Simulation summary

Formula, Space group, Case, Functional, Remark, Result
FeTi2O4, C2/c, -, r²SCAN+U, -, calculated least direct gap 0.91 eV
P2Se3, C2, -, optB86b-vdW, -, calculated band gap 0.79 eV
TlCdCrF5, Pmmm, -, r²SCAN+U, -, largest atomic moment 2.93 μB; magnetisation 0.00 T; lead of parallel spins over the best other order -24.1 meV per magnetic atom
Pa2Rh6B, P-3m1, -, r²SCAN, -, calculated band gap 0.00 eV
CrNbF6, P-1, -, r²SCAN+U, -, calculated band gap 0.96 eV
Cu4Au2O7, C2, -, HSE06, -, calculated band gap 0.43 eV
V4C3, R-3m, -, PBE, -, shear modulus 150 GPa; Young's modulus 377 GPa
UNb3, P4/mmm, -, PBE, -, formation energy 0.22 eV/atom
BiHg3Br3, P31m, -, r²SCAN+D4, -, net magnetic moment 0.00 μB/atom
Pr8Si4O17N2, P1, -, r²SCAN, 4f moments left out, net magnetic moment 0.00 μB/atom
potassium tetrafluoroaurate, I4/mcm, -, "G₀W₀@r²SCAN, before the exciton", -, "calculated band gap by G0W0, before the exciton 6.86 eV"
LiBeN, P21/c, -, PBE, -, formation energy -0.87 eV/atom
Se2Br, Cm, -, r²SCAN+D4, -, calculated band gap 1.29 eV
KTlCl4, P21/c, -, HSE06, -, calculated band gap 2.91 eV
CeRu2Si2, I4/mmm, -, r²SCAN, -, shear modulus 84.9 GPa; Young's modulus 211 GPa
CrB-type YGe, -, -, PBE, -, formation energy -0.91 eV/atom
SrCaCu2P2, P63/mmc, -, HSE06, -, volume 19.8 Å³/atom
LiRuO3, R32, "double counting: following, kelvin: 600", "PBEsol+DMFT at 600 K, paramagnetic", -, "paramagnet's gap by DMFT 0.0 eV; mass enhancement by DMFT 1.5; electronic heat capacity coefficient γ by DMFT, per formula unit 7.1 mJ/(mol K²); paramagnet's largest lasting local moment along one axis by DMFT 0.5 μB; largest instantaneous local moment along one axis by DMFT 1.79 μB"
Sr4Fe2O7, C2/m, -, r²SCAN+U, -, net magnetic moment 0.00 μB/atom
Y2Ni2In, Cmmm, -, r²SCAN, -, density 6.70 g/cm³; energy above competing phases -37 meV/atom; cohesive energy 4.53 eV/atom; states at Fermi level 0.53 per eV per atom
TlTaB2O6, Cc, -, r²SCAN, -, formation energy -2.55 eV/atom
NiFe2F7, C2, -, r²SCAN+U, -, calculated band gap 0.37 eV
CsGdBeTe3, Cmcm, -, r²SCAN+rVV10, -, bulk modulus 23 GPa
HfRhSn, P-62m, -, r²SCAN, -, density 11.86 g/cm³; energy above competing phases 17 meV/atom; cohesive energy 5.78 eV/atom; states at Fermi level 0.25 per eV per atom